TM run on rhombohedral AsCrF6 in #148 (remark: doubtful: it includes the strain energy of another functional's geometry) finished: E_form = -2.36 eV/atom
DFT (PBEsol) run on tetragonal MgPt2In in #139 finished: E_form = -0.67 eV/atom
DFT (PBEsol) run on monoclinic CaMg2Y3Te3Se3 in #8 finished: E_form = -1.40 eV/atom
AM05 run on Al8NP7 in P-4m2 finished: E_form = -0.56 eV/atom
PET-OMat-S+D3(BJ) (machine-learned potential) run on tetragonal CsBaAs in #129 finished: E_form = -0.73 eV/atom
r2SCAN+rVV10 run on Ba2ZrPbO6 in Fm-3m finished: E_form = -2.84 eV/atom
HSE06+D3(BJ) run on monoclinic ZrPt3S3Se5 in #6 finished: E_form = -0.73 eV/atom
PET-OMAD-S (machine-learned potential) run on trigonal cesium hexachlorozirconate (Cs2ZrCl6) in #164 finished: E_form = -2.06 eV/atom [expt.: Cs2ZrCl6 (Fm-3m): formation enthalpy -1992 kJ/mol, or -2.294 eV/atom (298 K)]
r2SCAN+rVV10 run on tetragonal Sr2NbO4 in #139 finished: E_form = -3.10 eV/atom
r2SCAN+D3(BJ)-ATM run on Sc3GaO in Pmmm finished: E_form = -1.60 eV/atom
vdW-DF-cx run on hexagonal LuCuSn in #194 (remark: doubtful: it includes the strain energy of another functional's geometry) finished: E_form = -0.49 eV/atom
DFT (PBEsol) run on monoclinic ordered Hf0.75Zr0.25S2 in #10 finished: E_form = -1.49 eV/atom
PET-OMat-S (machine-learned potential) run on tetragonal ordered Ba0.5Sr0.5MgSi0.25Ge0.75 in #107 finished: E_form = -0.49 eV/atom
DFT (PBEsol) run on rhombohedral ordered In1.5Ga0.5Te3 in #146 finished: E_form = -0.17 eV/atom
OFR2 run on cubic SrCaMgGa in #216 finished: E_form = -0.21 eV/atom
SevenNet-0 (machine-learned potential) run on rhombohedral ordered LiCdP0.5Sb0.5 in #160 finished: E_form = -0.40 eV/atom
DFT (r2SCAN) run on monoclinic Zr3Nb3C4 in #5 finished: E_form = -0.69 eV/atom
MACE-MPA-0 (machine-learned potential) run on tetragonal Ca3Ag2Ge in #123 finished: E_form = -0.41 eV/atom
DFT (r2SCAN) run on orthorhombic ordered In0.25Ga0.25Al0.5P in #38 finished: E_form = -0.58 eV/atom
DFT (PBEsol) run on ZrZn3 in P63/mmc finished: E_form = -0.31 eV/atom
RPA@r2SCAN run on cubic TiFeCoGa in #216 finished: E_form = -0.45 eV/atom
hybrid DFT (HSE06) run on orthorhombic VWN2 in #25 (remark: doubtful: it includes the strain energy of another functional's geometry) finished: E_form = -0.76 eV/atom
PET-MAD-S 1.6 (machine-learned potential) run on Ba2SrNa in P4mm finished: E_form = 0.01 eV/atom
DFT (PBEsol) run on trigonal La3In2Ga in #164 finished: E_form = -0.53 eV/atom
DFT (r2SCAN) run on LaYV2O8 in I-4 finished: E_form = -3.26 eV/atom
PET-OMAD-S (machine-learned potential) run on hexagonal AuPd in #187 finished: E_form = -0.04 eV/atom
hybrid DFT (HSE06) run on hexagonal Cu5Al in #189 (remark: doubtful: it includes the strain energy of another functional's geometry) finished: E_form = -0.13 eV/atom
DFT (PBEsol) run on orthorhombic ordered Sn0.5Ge0.25Si0.25 in #42 finished: E_form = 0.19 eV/atom
SevenNet-l3i5+D3(BJ) (machine-learned potential) run on K2FeGeTe4 in I-42m finished: E_form = -0.50 eV/atom
DFT (LDA) run on rhombohedral ordered PbSe0.8Te0.2 in #166 (remark: doubtful: it includes the strain energy of another functional's geometry) finished: E_form = -0.55 eV/atom
mBEEF run on monoclinic In4BP3Sb2 in #8 (remark: doubtful: it includes the strain energy of another functional's geometry) finished: E_form = -0.09 eV/atom
DFT (r2SCAN) run on rhombohedral B2Ga2Al3As7 in #160 finished: E_form = -0.25 eV/atom